Crystal; Case; Functional; Remark; Molecular adsorption energy (negative if bound) [eV]
a-HfO2 slab with 6.7 surface OH per nm²; "tetrakis(dimethylamido)hafnium adsorbed on a full inhibitor layer of isopropanol (bound by iPrOH + OH* → C3H7O* + H2O; 5.0 per nm²), slab cell with a surface area of 1.19 nm²"; optB88-vdW//r2SCAN+rVV10; "not checked against measurements; one patch of a glass that a learned potential made"; -1.00